Calculated properties

Se1 Te2 Zn3 (I-4m2, no. 119), uniaxial strain ∥ [001]: -1.2% by SevenNet-l3i5 (machine-learned potential) => average volume per atom 27.4 A^3/atom